Task: estimate the PET-OMat-S (machine-learned potential) result for a Sb_As center (next to 4 Y and 2 Zr) in yttrium zirconium arsenide Y3ZrAs4 (space group Cmmm) (on 1 of 16 sublattice sites).
Answer: ΔE_sub 1.05 eV

Task: estimate the GGA-PBEsol result for Sb substituting for Hf in Hf3Zn3N (space group Fd-3m) (1 in 12).
Answer: ΔE_sub 2.75 eV

Task: estimate the PET-OMat-S (machine-learned potential) result for a Ni_Au center in Ti-Au-Zn compound TiAu4Zn3 (space group P4/mmm) (on 1 of 16 sublattice sites).
Answer: ΔE_sub 0.20 eV

Task: estimate the r²SCAN result for Sn substituting for Y in Y2Ru2O7 (space group Fd-3m) (1 in 8) (remark: doubtful).
Answer: ΔE_sub 6.02 eV

Q: What does PET-OMat-S (machine-learned potential) give for a P_S center (site 3 of 3) in SnTiS2Se2 (space group Cm) (on 1 of 12 sublattice sites)?
A: The ΔE_sub is 0.81 eV.

Task: estimate the HSE result for Zn substituting for Nb in CrB-type NbB (space group Cmcm) (1 in 14) (remark: doubtful: it includes the strain energy of another functional's geometry).
Answer: ΔE_sub 3.50 eV

Q: What does PET-OMat-S (machine-learned potential) give for Cl substituting for S (4-fold site) in RuCo8S8 (space group I4/mmm) (1 in 16)?
A: The ΔE_sub is 1.06 eV.

Q: What does DFT-LDA give for a Nb_Hf center in Hf-Ru-Rh compound Hf4RuRh3 (space group I4/mmm) (on 1 of 16 sublattice sites) (remark: doubtful: it includes the strain energy of another functional's geometry)?
A: The ΔE_sub is 1.42 eV.

Task: estimate the r²SCAN result for a Pb_Mo center (site 1 of 4) in Ta-Mo compound TaMo3 (space group P4/mmm) (on 1 of 24 sublattice sites) (remark: doubtful).
Answer: ΔE_sub 2.83 eV

Q: What does r2SCAN+D3(BJ) give for a P_S center (6-fold site) in Bi3TeS2 (space group P-3m1) (on 1 of 12 sublattice sites)?
A: The ΔE_sub is 1.38 eV.

Q: What does r2SCAN-L give for an In_Ag center in Au-Ag-Bi compound Au3Ag2Bi3 (space group P63/mcm) (on 1 of 8 sublattice sites) (remark: doubtful: it includes the strain energy of another functional's geometry)?
A: The ΔE_sub is -0.10 eV.

Q: What does GGA-PBEsol give for a Ti_Ca center (next to 12 Al and 4 Ca) in Ca-Y-Al compound Ca3YAl8 (space group P3m1) (on 1 of 9 sublattice sites)?
A: The ΔE_sub is 0.80 eV.